When w-Ga0.933Sc0.067N with a 180° domain wall on (11-20) (the armchair inversion boundary, one random arrangement of 240 sites) is calculated with r2SCAN+rVV10, the mean bond length of Ga (inside a domain) is 1.948 Å, the mean bond length of Sc (inside a domain) is 2.060 Å, the mean bond length of Ga (at the wall) is 1.942 Å and the mean bond length of Sc (at the wall) is 2.057 Å.
When w-Ga0.750Sc0.250N with a 180° domain wall on (11-20) (the armchair inversion boundary, one random arrangement of 240 sites) is calculated with r2SCAN+rVV10, the mean bond length of Ga (inside a domain) is 1.958 Å, the mean bond length of Sc (inside a domain) is 2.068 Å, the mean bond length of Ga (at the wall) is 1.955 Å and the mean bond length of Sc (at the wall) is 2.063 Å.